Simulation summary

Within PBEsol, manganese aluminum gallium boride (Mn6Al2GaB6) in C2/m is found to have a net magnetic moment of 0.14 μB/atom.
Within SOGGA, RbNiInCl6 in P312 (remark: doubtful: it includes the strain energy of another functional's geometry) is found to have a formation energy of -1.16 eV/atom.
An I substitutional on Te in HfTaSe3Te in P3m1 (1 out of 4) was studied in HSE03, where its density of states within about 0.4 eV of the Fermi level equals 0.283 states/eV per atom.
Within HSE06, the (100) facet of Au-Cu-Zn compound AuCu2Zn in I4/mmm (3.8-Å-thick slab) (remark: doubtful: the k-mesh, or the interpolation on it, may be too coarse) is found to have a density of states within about 0.2 eV of the Fermi level of 0.369 states/eV per atom.
hafnium niobium silver germanide (Hf3NbAg4Ge8) in I4mm was studied in r²SCAN, where its density of states within about 0.4 eV of the Fermi level equals 0.294 states/eV per atom and its energy of mixing from HfAgGe2 and NbAgGe2 in the P4/nmm structure equals -3.697 meV/atom.
Ga3AlSb3As in Amm2 was studied in r²SCAN, where its volume equals 27.6 Å³/atom.
Within HSE06, the (10-11) surface of Au2AgZn4 in R-3m (3.7 Å film) is found to have a computed band gap of 0.00 eV.
Within r²SCAN+rVV10, the (110) facet of Ru-Pt-Ni-Al compound RuPt2Ni2Al5 in P4mm (4.2-Å-thick slab) is found to have a computed band gap of 0.00 eV.